{"compound": "hydroxylated α-Al2O3(0001), with 15.3 bridging OH per nm²", "system": "ordered monolayer of the silanetriol C11H24O3Si (O-H* + R-Si(OH)3 → O-Si(OH)2R* + H2O, R = undec-10-enyl)", "method": "BEEF-vdW on rev-vdW-DF2 geometries", "remark": "not checked against measurements; the silanes aren't cross-linked; a small difference, which magnifies errors", "reaction energy ΔE_r per molecule inserted into the monolayer (from 3.41 to 5.11 molecules/nm², negative if downhill) [eV]": 0.6}